{"compound": "Y4CoCu3", "space_group": "P4/mmm", "method": "r2SCAN meta-GGA", "C11 [GPa]": 125, "C12 [GPa]": 45.8, "C13 [GPa]": 48.3, "C33 [GPa]": 126, "C44 [GPa]": 37.3, "C66 [GPa]": 37.7}
{"compound": "As4Mo5", "space_group": "I4/m, No. 87", "method": "r2SCAN meta-GGA", "C11 [GPa]": 264, "C12 [GPa]": 138, "C13 [GPa]": 96.8, "C33 [GPa]": 266, "C44 [GPa]": 104, "C66 [GPa]": 114}
{"compound": "LaMgScSn2", "space_group": "I-4m2, No. 119", "method": "r2SCAN meta-GGA", "C11 [GPa]": 102, "C12 [GPa]": 36.4, "C13 [GPa]": 39.9, "C33 [GPa]": 106, "C44 [GPa]": 31.1, "C66 [GPa]": 44.0}
{"compound": "Mn2FeWO6", "space_group": "P1", "method": "r2SCAN+U", "C44 [GPa]": 44.4, "C55 [GPa]": 52.8, "C66 [GPa]": 61.1, "C14 [GPa]": 3.3, "C15 [GPa]": 12.0, "C16 [GPa]": -1.1}
{"compound": "CoNiZr6", "space_group": "Amm2, No. 38", "method": "r2SCAN meta-GGA", "C44 [GPa]": 34.9, "C55 [GPa]": 38.0, "C66 [GPa]": 42.4}
{"compound": "C7H6Cl2O3S", "space_group": "P-1", "method": "r2SCAN+rVV10", "C44 [GPa]": 10.1, "C55 [GPa]": 5.3, "C66 [GPa]": 5.4, "C14 [GPa]": 1.4, "C15 [GPa]": 2.5, "C16 [GPa]": 0.4}
{"compound": "FeY3Zn", "space_group": "C2/m, No. 12", "method": "r2SCAN meta-GGA", "C46 [GPa]": 9.8}
{"compound": "RbIn5S8", "space_group": "C2/m", "method": "r2SCAN meta-GGA", "C46 [GPa]": -1.0}
{"compound": "Fe5Ga", "space_group": "C2/m, No. 12", "method": "r2SCAN meta-GGA", "C11 [GPa]": 336, "C12 [GPa]": 53.0, "C13 [GPa]": 108, "C22 [GPa]": 315, "C23 [GPa]": 120, "C33 [GPa]": 254}
{"compound": "Ca2Cu3Ge4Mn", "space_group": "P-4m2, No. 115", "method": "r2SCAN meta-GGA", "C11 [GPa]": 123, "C12 [GPa]": 53.5, "C13 [GPa]": 66.0, "C33 [GPa]": 129, "C44 [GPa]": 41.0, "C66 [GPa]": 40.8}
{"compound": "Au4Ca2SnZn3", "space_group": "P-4m2, No. 115", "method": "r2SCAN meta-GGA", "C11 [GPa]": 86.5, "C12 [GPa]": 62.0, "C13 [GPa]": 81.8, "C33 [GPa]": 111, "C44 [GPa]": 18.0, "C66 [GPa]": 15.5}
{"compound": "BaIr2Ni", "space_group": "R-3m, No. 166", "method": "r2SCAN meta-GGA", "C11 [GPa]": 280, "C12 [GPa]": 99.0, "C13 [GPa]": 19.8, "C33 [GPa]": 155, "C44 [GPa]": 11.5, "C14 [GPa]": 3.4}